First-principles data

MnCoGe2 (P21/m) | DFT (r2SCAN) | energy of formation -0.1 eV/atom
LaYRhAl4Si2 (I4mm) | a learned potential, on a structure that the potential relaxed and DFT didn't | volume by a learned potential, on a structure that it relaxed and DFT didn't 19.28 Å³ per atom | formation energy by a learned potential, on a structure that it relaxed and DFT didn't -0.746 eV per atom | energy above rivals by a learned potential, on a structure that it relaxed and DFT didn't 31 meV per atom
La$_4$Cu$_3$In$_5$ intermetallic (P$\bar{6}$m2) | DFT (PBEsol) | shear modulus 29 GPa | Young's modulus 74 GPa
BaCaPtAs2 (Pmmn) | DFT (r2SCAN) | density 6.94 g/cm³ | energy above competing phases 52 meV/atom | cohesive energy 4.27 eV/atom | states at Fermi level 0.03 per eV per atom
B3 N1 O3 (Cm) | hybrid DFT (HSE06) | calculated band gap 6.9 eV
Au4Bi2S (Pm) | r2SCAN+rVV10 | energy above competing phases 52 meV/atom | cohesive energy 3.40 eV/atom | states at Fermi level 0.26 per eV per atom
GaSnO$_3$ (gallium tin oxide) (R$\bar{3}$) | DFT (r2SCAN) | density 7.23 g/cm³ | energy above competing phases 275 meV/atom | cohesive energy 4.53 eV/atom
AlNbO$_3$ (aluminum niobium oxide) (P2/c) | DFT (r2SCAN) | density 5.57 g/cm³ | energy above competing phases 80 meV/atom | cohesive energy 6.58 eV/atom | states at Fermi level 0.09 per eV per atom
Ge2SiS6 (C2/c) | r2SCAN+rVV10 | net moment 0.0 μB/atom
Cu2CdSiS4 (Pmn21) | DFT (r2SCAN) | calculated band gap 1.4 eV; vs experiment: band gap = 2.45 eV (orthorhombic)
FeNi$_2$Zn intermetallic (Fm$\bar{3}$m), double counting: fixed, bands: r2scan, kelvin: 600 | r2SCAN+DMFT at 600 K with a fixed double counting, paramagnetic | paramagnet's gap by DMFT 0.0 eV | paramagnet's largest lasting local moment along one axis by DMFT 2.44 μB | largest instantaneous local moment along one axis by DMFT 2.66 μB
CaAl$_2$HfO$_6$ (calcium aluminum hafnium oxide) (P4/mmm) | DFT (r2SCAN) | volume 12 Å³/atom